Calculations on the (Ta$_{Hf}$ + Sc$_{Hf}$) complex in hafnium zirconium oxide HfZrO$_{4}$ (Pc, no. 7) (ordered alloy, lowest-energy configuration for each charge state) with DD-r2SCAN (remark: not checked against measurements) yield a V$_{rel}$ (q = 0) of -3.1 Å^3, a strain derivative of the formation energy in charge state 0 under tensile biaxial strain in the (001) plane of 63 meV/% and a slope of defect formation energy vs. axial tensile strain, uniaxial stress in the [100] direction, q = 0 of 14 meV/%.
With hybrid DFT (HSE06), we obtain for the (H$_{i}$ + Mg$_{Si}$) complex in 4H-SiC (lowest formation energy configuration for each q) (remark: not checked against measurements) a V$_{rel}$ (q = 0) of 9.8 Å^3, a strain derivative of the formation energy in charge state 0 under tensile biaxial strain in the (001) plane of -262 meV/%, a dE_f/dε for uniaxial stress ∥ [100] (ε > 0 in tension, q = 0, min. over orientations) of -136 meV/% and a strain derivative of the defect formation energy for uniaxial stress along [100] (tensile strain positive), charge state 0, maximum over defect orientations of -82 meV/%.
With hybrid DFT (HSE06), we obtain for the (Nb$_{Hf}$ + F$_{O}$) complex in baddeleyite-type HfO$_{2}$ (lowest formation energy configuration for each q) (remark: not checked against measurements) a relaxation volume (charge state +1, electron reservoir at the VBM) of -1.3 Å^3 and a ΔV$_{rel}$ (q = +1, E$_{F}$ = E$_{C}$) of -1.2 Å^3.